Computed values

[r²SCAN+rVV10//rev-vdW-DF2] dissociation of adsorbed (CH₃)₃CNH₂ into adsorbed CH₃C(CH₂)(CH₃)NH₂ and H on Cl-precovered Ir(111) (6.8 Cl atoms per nm²), surface cell area 1.03 nm² (remark: the same calculation in rev-vdW-DF2 missed its lab check on clean surfaces' barriers): activation barrier from the adsorbed reactant = 0.59 eV, energy of the transition state less that on the clean surface, both relative to the gas = 0.25 eV
[optB88-vdW//rev-vdW-DF2] reaction Ru(CH2CHCH2)2(cod)* → Ru(CH2CHCH2)2* + cod* on Ru(0001) precovered with 10.1 H per nm², 1.59 nm² cell, cod: 1,5-cyclooctadiene (remark: the same calculation in rev-vdW-DF2 missed its lab check on clean surfaces' barriers; the search may have missed a lower arrangement of the layer; DFT didn't follow the whole path): activation barrier from the adsorbed reactant = 1.82 eV, energy of the transition state relative to the gas-phase reactant = 0.49 eV
[r²SCAN+rVV10//rev-vdW-DF2] Rh(Me-amd)(CO)₂* → Rh(CH₃NC(CH₃)NCH₂)(CO)₂* + H* on Rh(111) with 10.2 Si nm⁻² preadsorbed, 1.57 nm² cell, Me-amd: N,N'-dimethylacetamidinate (remark: the same calculation in rev-vdW-DF2 missed its lab check on clean surfaces' barriers; the surface itself rearranges; the slab's lower magnetic state isn't used): activation barrier from the adsorbed reactant = 1.58 eV
[rev-vdW-DF2] elementary step CH₃CH₂OH* → CH₃CH₂O* + H* on CH₂CHCH₂-covered Mo(110) with 2.7 preadsorbed CH₂CHCH₂ per nm², surface cell area 1.12 nm² (remark: this method missed its lab check on clean surfaces' barriers): activation barrier from the adsorbed reactant = 0.21 eV, reverse activation barrier from the separately adsorbed products = 1.81 eV, energy of the transition state less that on the clean surface, both relative to the gas = 0.23 eV